Relaxed structures from a DFT study of CH2CH2I adsorbed on Mo(110) precovered with 1.8 CH2CHCHCH2 per nm²

They can include metastable forms and reference structures, such as a clean host or a free molecule. Learned potentials proposed many of the starting structures, and made any amorphous part.

A slab (C10H16IMo64), relaxed in rev-vdW-DF2 with the first 32 atoms held:
91
Lattice="10.9074 0 0 -3.6358 10.2836 0 0 0 25" pbc="T T F"
Mo 0 0 6
Mo 2.727 0 6
Mo 5.454 0 6
Mo 8.181 0 6
Mo -0.909 2.571 6
Mo 1.818 2.571 6
Mo 4.545 2.571 6
Mo 7.272 2.571 6
Mo -1.818 5.142 6
Mo 0.909 5.142 6
Mo 3.636 5.142 6
Mo 6.363 5.142 6
Mo -2.727 7.713 6
Mo 0 7.713 6
Mo 2.727 7.713 6
Mo 5.454 7.713 6
Mo 0.909 1.285 8.226
Mo 3.636 1.285 8.226
Mo 6.363 1.285 8.226
Mo 9.089 1.285 8.226
Mo 0 3.856 8.226
Mo 2.727 3.856 8.226
Mo 5.454 3.856 8.226
Mo 8.181 3.856 8.226
Mo -0.909 6.427 8.226
Mo 1.818 6.427 8.226
Mo 4.545 6.427 8.226
Mo 7.272 6.427 8.226
Mo -1.818 8.998 8.226
Mo 0.909 8.998 8.226
Mo 3.636 8.998 8.226
Mo 6.363 8.998 8.226
Mo 1.855 2.58 10.443
Mo 0.899 5.151 10.441
Mo -0.031 7.715 10.433
Mo 5.448 0.015 10.47
Mo 8.18 0.003 10.469
Mo 4.561 2.548 10.455
Mo -0.894 2.565 10.48
Mo 7.279 2.562 10.455
Mo -1.815 5.138 10.451
Mo 3.644 5.136 10.459
Mo 6.368 5.142 10.475
Mo 2.709 7.721 10.483
Mo 5.438 7.717 10.456
Mo 8.178 7.713 10.467
Mo -3.624 10.262 10.465
Mo -0.907 10.282 10.48
Mo 2.734 3.845 12.524
Mo 6.401 1.29 12.623
Mo 0.008 3.844 12.611
Mo 8.214 3.824 12.621
Mo 5.459 3.888 12.646
Mo -0.931 6.401 12.576
Mo 1.844 6.41 12.606
Mo 4.512 6.408 12.649
Mo 7.262 6.43 12.585
Mo 6.323 8.983 12.613
Mo 0.93 1.32 12.691
Mo 3.765 1.268 12.728
Mo 9.114 1.297 12.659
Mo -1.924 9.036 12.733
Mo 0.883 8.958 12.692
Mo 3.611 8.988 12.664
H 4.43 4.023 14.34
H 4.116 5.909 14.535
C -0.035 1.23 14.612
C 5.075 1.224 14.622
C 0.566 2.573 14.601
C 4.907 5.065 14.625
C 1.266 7.673 14.58
C 1.87 9.009 14.613
C 7.661 9.016 14.6
H 6.201 1.323 14.735
H 6.533 8.927 14.717
C 0.878 0.097 14.767
H -0.162 3.376 14.844
H 2 6.848 14.773
H 2.966 9.126 14.848
C 0.967 10.137 14.798
H 9.791 1.105 14.886
I 8.647 5.444 14.941
H 1.491 2.711 15.177
H 0.355 7.518 15.172
H -2.803 8.247 15.243
H 4.628 1.985 15.276
H 1.751 0.26 15.411
H 0.09 9.967 15.433
C 5.483 5.056 15.867
H 5.929 4.15 16.28
H 5.503 5.955 16.486

A slab (C10H16IMo64), relaxed in rev-vdW-DF2 with the first 32 atoms held:
91
Lattice="10.9074 0 0 -3.6358 10.2836 0 0 0 25" pbc="T T F"
Mo 0 0 6
Mo 2.727 0 6
Mo 5.454 0 6
Mo 8.181 0 6
Mo -0.909 2.571 6
Mo 1.818 2.571 6
Mo 4.545 2.571 6
Mo 7.272 2.571 6
Mo -1.818 5.142 6
Mo 0.909 5.142 6
Mo 3.636 5.142 6
Mo 6.363 5.142 6
Mo -2.727 7.713 6
Mo 0 7.713 6
Mo 2.727 7.713 6
Mo 5.454 7.713 6
Mo 0.909 1.285 8.226
Mo 3.636 1.285 8.226
Mo 6.363 1.285 8.226
Mo 9.089 1.285 8.226
Mo 0 3.856 8.226
Mo 2.727 3.856 8.226
Mo 5.454 3.856 8.226
Mo 8.181 3.856 8.226
Mo -0.909 6.427 8.226
Mo 1.818 6.427 8.226
Mo 4.545 6.427 8.226
Mo 7.272 6.427 8.226
Mo -1.818 8.998 8.226
Mo 0.909 8.998 8.226
Mo 3.636 8.998 8.226
Mo 6.363 8.998 8.226
Mo -0.004 0.015 10.449
Mo 1.828 2.604 10.445
Mo 9.991 2.567 10.434
Mo 2.75 7.723 10.437
Mo 5.462 7.68 10.434
Mo 2.719 0.009 10.464
Mo 5.459 0.013 10.469
Mo 4.523 2.571 10.474
Mo 7.265 2.552 10.478
Mo 0.917 5.132 10.468
Mo 6.369 5.128 10.476
Mo 9.09 5.134 10.464
Mo 3.647 5.163 10.496
Mo -2.707 7.716 10.451
Mo 0.012 7.715 10.487
Mo 4.544 10.265 10.456
Mo 6.404 8.916 12.549
Mo 0.895 1.19 12.613
Mo 3.65 1.277 12.601
Mo 6.331 1.316 12.637
Mo -0.022 3.8 12.576
Mo 8.204 3.846 12.649
Mo -0.883 6.471 12.643
Mo 7.29 6.452 12.628
Mo 0.859 9.039 12.629
Mo 3.688 8.997 12.593
Mo 9.055 1.257 12.699
Mo 2.611 3.818 12.728
Mo 5.455 3.856 12.665
Mo 4.565 6.377 12.655
Mo 1.833 6.464 12.698
Mo -1.775 9.026 12.698
C 7.726 0.394 14.42
C 6.534 10.281 14.42
H 6.218 9.16 14.507
C 0.731 0.159 14.602
C 1.233 3.91 14.596
C 0.773 6.423 14.581
C 1.4 7.751 14.574
H 3.951 9.558 14.622
H 0.107 3.763 14.672
C 4.85 4.843 14.662
H 4.422 5.888 14.745
C 9.075 0.845 14.842
C 1.649 5.292 14.811
H -0.334 6.345 14.78
H 0.662 8.581 14.756
H 6.899 0.94 14.931
H 3.99 4.164 14.852
H -2.429 9.463 14.882
I 7.944 5.238 15.066
H 2.294 7.883 15.197
H 1.08 0.904 15.338
H 1.683 3.154 15.253
H 2.501 5.47 15.474
H 9.203 1.654 15.567
C 5.787 4.635 15.792
H 5.934 3.586 16.075
H 5.68 5.293 16.666

A slab (C10H16IMo64), relaxed in rev-vdW-DF2 with the first 32 atoms held:
91
Lattice="10.9074 0 0 -3.6358 10.2836 0 0 0 25" pbc="T T F"
Mo 0 0 6
Mo 2.727 0 6
Mo 5.454 0 6
Mo 8.181 0 6
Mo -0.909 2.571 6
Mo 1.818 2.571 6
Mo 4.545 2.571 6
Mo 7.272 2.571 6
Mo -1.818 5.142 6
Mo 0.909 5.142 6
Mo 3.636 5.142 6
Mo 6.363 5.142 6
Mo -2.727 7.713 6
Mo 0 7.713 6
Mo 2.727 7.713 6
Mo 5.454 7.713 6
Mo 0.909 1.285 8.226
Mo 3.636 1.285 8.226
Mo 6.363 1.285 8.226
Mo 9.089 1.285 8.226
Mo 0 3.856 8.226
Mo 2.727 3.856 8.226
Mo 5.454 3.856 8.226
Mo 8.181 3.856 8.226
Mo -0.909 6.427 8.226
Mo 1.818 6.427 8.226
Mo 4.545 6.427 8.226
Mo 7.272 6.427 8.226
Mo -1.818 8.998 8.226
Mo 0.909 8.998 8.226
Mo 3.636 8.998 8.226
Mo 6.363 8.998 8.226
Mo 1.816 2.593 10.446
Mo 7.271 2.567 10.437
Mo 6.39 5.165 10.446
Mo 0.01 7.731 10.422
Mo -0.947 10.279 10.438
Mo 8.178 0.003 10.495
Mo 10.892 0.004 10.461
Mo 4.559 2.574 10.453
Mo 9.998 2.564 10.476
Mo 3.646 5.142 10.468
Mo 9.073 5.147 10.469
Mo 0.904 5.152 10.497
Mo -2.713 7.726 10.479
Mo 2.739 7.72 10.472
Mo 5.468 7.686 10.47
Mo 1.805 10.279 10.453
Mo 3.537 1.299 12.538
Mo 0.886 1.304 12.64
Mo 5.368 3.823 12.602
Mo 8.143 3.812 12.585
Mo 0.026 3.863 12.647
Mo 1.858 6.386 12.641
Mo 4.523 6.436 12.61
Mo -1.801 9.008 12.584
Mo 0.905 9.041 12.591
Mo 3.653 8.978 12.626
Mo 6.369 8.98 12.635
Mo 6.344 1.242 12.712
Mo 9.029 1.323 12.658
Mo 2.727 3.908 12.709
Mo 7.298 6.372 12.739
Mo -0.884 6.457 12.688
C 4.765 1.872 14.415
C 2.321 9.983 14.438
H 3.812 1.202 14.498
C 4.43 3.313 14.585
C 7.731 5.08 14.577
C -0.672 5.486 14.6
C 0.415 6.475 14.594
H 1.309 9.48 14.628
H 8.013 3.982 14.683
H -0.447 4.411 14.84
C -2.041 5.978 14.768
H 1.418 6.012 14.79
C 5.923 1.124 14.851
H 3.346 3.436 14.864
I 10.426 0.349 14.958
H 3.098 9.393 14.969
H 6.852 5.248 15.211
H 0.27 7.379 15.2
H 5.01 3.895 15.322
H -2.178 6.861 15.403
H 3.768 6.709 15.538
H 6.639 1.517 15.578
H 6.004 7.618 16.015
C 4.249 6.549 16.511
C 5.461 7.04 16.769
H 3.688 5.968 17.247
H 5.953 6.889 17.732

A slab (C10H16IMo64), relaxed in rev-vdW-DF2 with the first 32 atoms held:
91
Lattice="10.9074 0 0 -3.6358 10.2836 0 0 0 25" pbc="T T F"
Mo 0 0 6
Mo 2.727 0 6
Mo 5.454 0 6
Mo 8.181 0 6
Mo -0.909 2.571 6
Mo 1.818 2.571 6
Mo 4.545 2.571 6
Mo 7.272 2.571 6
Mo -1.818 5.142 6
Mo 0.909 5.142 6
Mo 3.636 5.142 6
Mo 6.363 5.142 6
Mo -2.727 7.713 6
Mo 0 7.713 6
Mo 2.727 7.713 6
Mo 5.454 7.713 6
Mo 0.909 1.285 8.226
Mo 3.636 1.285 8.226
Mo 6.363 1.285 8.226
Mo 9.089 1.285 8.226
Mo 0 3.856 8.226
Mo 2.727 3.856 8.226
Mo 5.454 3.856 8.226
Mo 8.181 3.856 8.226
Mo -0.909 6.427 8.226
Mo 1.818 6.427 8.226
Mo 4.545 6.427 8.226
Mo 7.272 6.427 8.226
Mo -1.818 8.998 8.226
Mo 0.909 8.998 8.226
Mo 3.636 8.998 8.226
Mo 6.363 8.998 8.226
Mo 5.451 0.01 10.442
Mo 2.744 7.731 10.434
Mo 5.454 7.685 10.428
Mo 1.821 2.595 10.457
Mo 4.519 2.575 10.479
Mo 7.266 2.555 10.462
Mo 9.975 2.561 10.457
Mo -1.816 5.134 10.459
Mo 0.914 5.128 10.465
Mo 6.376 5.124 10.472
Mo 3.646 5.157 10.495
Mo -2.726 7.713 10.455
Mo -0.004 7.723 10.488
Mo -3.615 10.276 10.46
Mo -0.904 10.282 10.451
Mo 4.559 10.266 10.483
Mo 0.933 1.273 12.549
Mo 3.678 1.283 12.576
Mo 6.364 1.294 12.604
Mo 9.068 1.283 12.647
Mo -0.015 3.836 12.598
Mo 4.583 6.357 12.611
Mo 7.298 6.424 12.594
Mo -0.883 6.456 12.641
Mo 0.873 9.032 12.612
Mo 3.646 9.024 12.592
Mo 5.457 3.845 12.667
Mo 8.207 3.839 12.667
Mo 1.821 6.458 12.689
Mo 6.339 8.988 12.682
Mo 2.615 3.853 12.752
Mo -1.854 9.052 12.757
C 1.35 0.054 14.59
C 1.245 3.929 14.618
C 0.788 6.439 14.582
C 1.42 7.766 14.566
C 5.031 8.963 14.585
C 6.124 9.945 14.6
H 1.047 1.14 14.67
H 0.119 3.788 14.696
C 4.847 4.811 14.666
H 4.416 5.851 14.74
H 0.683 8.597 14.745
C 1.67 5.31 14.811
H -0.314 6.362 14.802
H 4.039 9.443 14.777
C 7.489 9.431 14.763
H 9.541 0.73 14.869
H 3.986 4.132 14.864
I 7.933 5.255 15.066
H 2.306 7.901 15.199
H 5.167 8.057 15.193
H -1.412 10.197 15.237
H 1.69 3.18 15.288
H 7.617 8.55 15.403
H 2.523 5.494 15.471
C 5.788 4.605 15.794
H 5.964 3.556 16.057
H 5.666 5.246 16.678

A slab (C10H16IMo64), relaxed in rev-vdW-DF2 with the first 32 atoms held:
91
Lattice="10.9074 0 0 -3.6358 10.2836 0 0 0 25" pbc="T T F"
Mo 0 0 6
Mo 2.727 0 6
Mo 5.454 0 6
Mo 8.181 0 6
Mo -0.909 2.571 6
Mo 1.818 2.571 6
Mo 4.545 2.571 6
Mo 7.272 2.571 6
Mo -1.818 5.142 6
Mo 0.909 5.142 6
Mo 3.636 5.142 6
Mo 6.363 5.142 6
Mo -2.727 7.713 6
Mo 0 7.713 6
Mo 2.727 7.713 6
Mo 5.454 7.713 6
Mo 0.909 1.285 8.226
Mo 3.636 1.285 8.226
Mo 6.363 1.285 8.226
Mo 9.089 1.285 8.226
Mo 0 3.856 8.226
Mo 2.727 3.856 8.226
Mo 5.454 3.856 8.226
Mo 8.181 3.856 8.226
Mo -0.909 6.427 8.226
Mo 1.818 6.427 8.226
Mo 4.545 6.427 8.226
Mo 7.272 6.427 8.226
Mo -1.818 8.998 8.226
Mo 0.909 8.998 8.226
Mo 3.636 8.998 8.226
Mo 6.363 8.998 8.226
Mo 5.452 0.01 10.447
Mo 4.558 2.585 10.444
Mo 0.001 7.712 10.432
Mo 5.449 7.713 10.442
Mo 8.154 7.714 10.45
Mo 0.006 0.008 10.47
Mo -0.906 2.564 10.466
Mo 1.816 2.565 10.468
Mo 7.276 2.56 10.474
Mo 0.905 5.129 10.455
Mo 3.634 5.145 10.468
Mo 9.083 5.138 10.468
Mo 6.368 5.159 10.451
Mo 2.704 7.714 10.478
Mo -0.89 10.279 10.462
Mo 4.539 10.273 10.47
Mo 3.629 1.269 12.594
Mo 6.36 1.303 12.635
Mo 0.081 3.857 12.619
Mo 2.686 3.943 12.626
Mo 8.222 3.882 12.613
Mo -0.915 6.374 12.571
Mo 4.537 6.37 12.616
Mo 7.206 6.461 12.62
Mo -1.846 8.971 12.559
Mo 3.647 9.014 12.599
Mo 9.135 1.299 12.727
Mo 0.974 1.36 12.665
Mo 5.436 3.831 12.67
Mo 1.758 6.526 12.653
Mo 6.303 8.961 12.691
Mo 0.907 8.989 12.762
C 4.198 4.623 14.393
C -0.621 9.669 14.494
C 2.59 0.819 14.552
C 7.791 1.712 14.606
H -1.483 8.928 14.626
C 4.997 8.978 14.614
H 3.15 4.278 14.671
H 4.278 5.692 14.739
H 1.51 0.917 14.839
H 6.902 1.046 14.789
C 1.05 7.785 14.809
H 3.904 9.21 14.752
C 5.277 3.74 14.877
C 5.861 10.121 14.863
C 9.084 1.199 14.983
H 7.593 2.719 14.984
I 8.555 5.619 14.972
C 0.657 9.186 14.95
H 0.276 7.049 15.056
H 5.251 8.066 15.165
H 3.145 1.459 15.261
H 4.957 2.799 15.335
H 2.007 7.552 15.295
H 6.848 9.904 15.288
H 6.084 4.229 15.433
H 9.782 1.889 15.463
H 1.324 9.889 15.459
